Task: estimate the PBEsol result for Pd2NiIn (P4/mmm).
Answer: E_f -0.3 eV/atom

Q: What does r2SCAN give for AlBPSb (Pm) (-3% biaxial strain in the (001) plane)?
A: The lattice parameter a is 6.015 Å, the unit cell dimension b is 3.611 Å, the cell parameter along the c axis is 6.849 Å, the volumetric mass density is 4.254 g/cm^3, the mean nearest-neighbour (NN) spacing is 2.150 Å and the minimum distance from B to its nearest neighbors is 1.953 Å.